Calculated properties

PET-OMat-S (machine-learned potential) gives AgHf<sub>2</sub>Sb<sub>3</sub> [P-4m2] a C<sub>44</sub> of 30.13 GPa. PBE gives Cr5Se8 [P-3m1] (at 2 GPa) a V/N of 19.4 Å³ per atom. PBE gives SrCaRuO<sub>4</sub> [I4mm] (remark: doubtful: it includes the strain energy of another functional's geometry) a heat of formation of -2.06 eV per atom. LAK gives ordered W<sub>0.8</sub>Mo<sub>0.2</sub> [R-3m] a N(E) within ~0.2 eV of E<sub>F</sub> of 0.390 states/eV per atom. PBE predicts that LiPN<sub>2</sub> [I-42d] has a hole effective mass (harmonic mean over directions) of 1.266 m0. MACE-MPA-0 (machine-learned potential) predicts that Ba<sub>4</sub>BiSb [Cmmm] has a V/N of 44.6 Å³ per atom. PBE predicts that CdMgSSe [P3m1] (-0.75% biaxial strain in the (0001) plane) has an E<sub>strain</sub> of 0.924 meV/atom and a ⟨σ<sub>∥</sub>⟩ (tension positive) of -0.647 GPa. PBE+U predicts that AgMnOsO4 [P4122] has a magnetic moment of 0.29 μB/atom. GFN1-xTB (tight binding) gives ordered Sn<sub>0.25</sub>Ge<sub>0.5</sub>Si<sub>0.25</sub> [Cm] (uniaxial strain ∥ [100]: -3%) an E<sub>strain</sub> of 6.621 meV/atom and a uniaxial stress (+ tensile, − compressive) of -2.670 GPa. PW91 predicts that ordered Sc<sub>0.75</sub>Al<sub>0.25</sub>N [Cmmm] (remark: doubtful) has an electron effective mass m* of 0.23 m0. PBEsol gives Sr2AlNbO6 [P4/mmm] (-3% biaxial strain in the (100) plane, other dimensions held) an E<sub>strain</sub> of 32.11 meV/atom and a ⟨σ<sub>∥</sub>⟩ (tension positive) of -15.26 GPa. PBE gives Fe<sub>3</sub>Ge [Fm-3m] a bulk elastic modulus of 173 GPa. r2SCAN gives NiAl<sub>2</sub> [Immm] (under biaxial strain of -0.8% in the (001) plane) a V/N of 13.0 Å³ per atom. PBEsol predicts that CaSnPbCl<sub>6</sub> [P312] (under biaxial strain of -2.4% in the (0001) plane) has a relative change in the (0001) interplanar spacing of 3.928 %. LDA gives a free-standing 2D crystal of GaSbSTe<sub>2</sub> (remark: doubtful) an electron affinity χ of 5.61 eV. PET-OMat-S (machine-learned potential) gives MnIrB<sub>2</sub>P<sub>2</sub> [P1] (at 6 gigapascals) (remark: doubtful: this method may have relaxed the cell to another structure than the given one) a V/N of 11.0 Å³ per atom. rev-vdW-DF2 predicts that TiMoSeTe<sub>3</sub> [P3m1] (uniaxial strain ∥ [11-20]: -4.5%) has a unit-cell parameter a of 3.557 Å, a lattice constant c of 13.91 Å, a ρ<sub>calc</sub> of 6.826 g cm⁻³, an average nearest-neighbour interatomic distance of 2.678 Å, a shortest bond length from Se to its first coordination sphere of 2.555 Å and a maximum distance from Se to its first-shell neighbors of 2.601 Å. PBEsol gives HfZrSi2 [Pmc21] (remark: doubtful: it includes the strain energy of another functional's geometry) a heat of formation of -0.98 eV per atom. GFN1-xTB (tight binding) gives a free-standing 2D crystal of W<sub>2</sub>MoS<sub>3</sub>Se<sub>3</sub> (biaxial strain ε<sub>∥</sub> = +1%) a theoretical E<sub>gap</sub> of 1.70 eV. LDA (VWN) predicts that ordered Sc<sub>0.5</sub>Ga<sub>0.5</sub>N [P3m1] has a theoretical minimum vertical band gap of 2.294 eV. PET-OMat-S (machine-learned potential) predicts that BeCd<sub>2</sub>S<sub>2</sub>Se [P3m1] has a lowest ω<sub>opt</sub>(Γ) (< 0 if imaginary) of 38.66 cm^-1. PBEsol predicts that ordered MgS<sub>0.875</sub>Se<sub>0.125</sub> [P3m1] (+1% strain along the [0001] axis, no transverse cell relaxation) has an average nearest-neighbour interatomic distance of 2.463 Å, a shortest bond length from S to its first coordination sphere of 2.453 Å and a maximum distance from S to its first-shell neighbors of 2.462 Å. PET-OMAD-S (machine-learned potential) gives Hf<sub>4</sub>AlN<sub>3</sub> [P6<sub>3</sub>/mmc] a heat of formation of -1.56 eV per atom. HSE06@PBE gives ordered Sn<sub>0.75</sub>Ge<sub>0.25</sub>O [Cm] a theoretical E<sub>gap</sub> of 2.18 eV.